At the r2SCAN level, CNbRuV in P-3m1, No. 164 shows a basal-plane ρ_e-ph at room temperature of 49.84 μΩ-cm, a c-axis resistivity due to electron-phonon scattering at room temperature of 97.68 μΩ-cm, a λ_e-ph of 1.095 and an electron mean free path (EMFP) at room temperature of 1.732 nm.